rhombohedral ordered Ge₀.₂₅Si₀.₇₅ [R3m], ε_biax = +1.5% in the (0001) plane; DFT-PBE; wavenumber of the lowest-lying optical phonon at the Brillouin zone centre (negative if imaginary): 94.33 cm^-1
trigonal Ti₂Pb₃C₃Sn₂ [P3m1]; PET-OMat-S (machine-learned potential); wavenumber of the lowest-lying optical phonon at the Brillouin zone centre (negative if imaginary): -40.41 cm^-1
monoclinic Ru₂CuAl₆ [C2/m]; PET-OMAD-S (machine-learned potential); wavenumber of the lowest-lying optical phonon at the Brillouin zone centre (negative if imaginary): 81.54 cm^-1
orthorhombic Sc₂AlInN₄ [Pmm2]; DFT-PBEsol; wavenumber of the lowest-lying optical phonon at the Brillouin zone centre (negative if imaginary): -101.7 cm^-1; average high-frequency dielectric constant: 8.531; directionally averaged long-wavelength refractive index: 2.921